First-principles data

MgZnO2 (Pmc21) with Si on 12.5% of the Mg sites (2.6×10²¹ cm⁻³), ordered alloy, periodic array of neutral dopants, at the undoped r2SCAN lattice, no spin-orbit coupling by DFT (r2SCAN) (remark: the same calculation in HSE06 missed its lab check) → optical effective mass along a (undoped host with as many electrons in rigid bands) 0.731 m_e, optical effective mass along b (undoped host with as many electrons in rigid bands) 0.827 m_e, optical effective mass along c (undoped host with as many electrons in rigid bands) 0.708 m_e
Ce-doped β-Ga2O3 (C2/m, 1.67% of Ga sites substituted, 6.3×10²⁰ cm⁻³), uncharged dopants in a regular array, each next to 6 oxygen atoms, r2SCAN lattice as before doping, SOC ignored by DFT (r2SCAN) (remark: the same calculation in HSE06 missed its lab check; dopant states pin the Fermi level, so the carrier count is an estimate) → optical effective mass along a (undoped host with as many electrons in rigid bands) 0.323 m_e, optical effective mass along b (undoped host with as many electrons in rigid bands) 0.322 m_e, optical effective mass normal to a and b (undoped host with as many electrons in rigid bands) 0.310 m_e
MgZnO2 in space group Pmc2₁ doped to 1.3×10²¹ cm⁻³ with Ga on the Zn sublattice (6.25% of sites), atomically ordered alloy, neutral dopants on a regular lattice, r2SCAN cell of the dopant-free crystal, SOC off by LAK on r²SCAN geometries (remark: the same calculation in HSE06 missed its lab check) → optical effective mass along a (undoped host with as many electrons in rigid bands) 0.496 m_e, optical effective mass along b (undoped host with as many electrons in rigid bands) 0.514 m_e, optical effective mass along c (undoped host with as many electrons in rigid bands) 0.505 m_e